DFT results

formula	space group	theory	result
Al3NbO6	P63/mmc, #194	r2SCAN+rVV10 with independent particles and HSE06's gap, at 589 nm	birefringence at 589 nm, if that lies below the direct gap 0.787; refractive index at 589 nm, if that lies below the direct gap 2.46
Hg2MoO4	P2/c	r2SCAN with independent particles and HSE06's gap, at 589 nm	birefringence at 589 nm, if that lies below the direct gap 0.434; refractive index at 589 nm, if that lies below the direct gap 2.24
CdSc2O4	Pnma, #62	an independent-particle absorption spectrum (r2SCAN, shifted to HSE06's gap)	birefringence at 589 nm, if that lies below the direct gap 0.057; refractive index at 589 nm, if that lies below the direct gap 2.14; calculated height of the onset of absorption above the band gap 0.19 eV; birefringence at 589 nm 0.057; refractive index at 589 nm 2.14
SrSc2S4	Pnma	r2SCAN+rVV10 with independent particles and HSE06's gap, at 589 nm	birefringence at 589 nm, if that lies below the direct gap 0.101; refractive index at 589 nm, if that lies below the direct gap 2.69
Li12B2P3O4(PO4)3	P21, #4	r2SCAN with independent particles and HSE06's gap, at 589 nm	birefringence at 589 nm, if that lies below the direct gap 0.371; refractive index at 589 nm, if that lies below the direct gap 1.96
MgH2Te2	P-3m1, #164	r2SCAN+rVV10 with independent particles and HSE06's gap, at 589 nm	birefringence at 589 nm, if that lies below the direct gap 0.035; refractive index at 589 nm, if that lies below the direct gap 2.42
NbMoO4	P2/c, #13	r2SCAN+U with independent particles and r2SCAN+U's gap, at 589 nm	birefringence at 589 nm, if that lies below the direct gap 0.186; refractive index at 589 nm, if that lies below the direct gap 2.76
Si3O2F6	C2/c	r2SCAN with independent particles and HSE06's gap, at 589 nm	birefringence at 589 nm, if that lies below the direct gap 0.603; refractive index at 589 nm, if that lies below the direct gap 1.61
SnNb2O6	C2/c	r2SCAN with independent particles and HSE06's gap, at 589 nm	birefringence at 589 nm, if that lies below the direct gap 0.330; refractive index at 589 nm, if that lies below the direct gap 2.63
AgInS2	R-3m	r2SCAN+rVV10 with independent particles and HSE06's gap, at 589 nm	birefringence at 589 nm, if that lies below the direct gap 0.178; refractive index at 589 nm, if that lies below the direct gap 2.67
Ba6PtTi2O11	Immm	r2SCAN+rVV10 with independent particles and HSE06's gap, at 589 nm	birefringence at 589 nm, if that lies below the direct gap 0.083; refractive index at 589 nm, if that lies below the direct gap 2.24
Ge2O3Se	C2	r2SCAN with independent particles and HSE06's gap, at 589 nm	birefringence at 589 nm, if that lies below the direct gap 0.331; refractive index at 589 nm, if that lies below the direct gap 1.97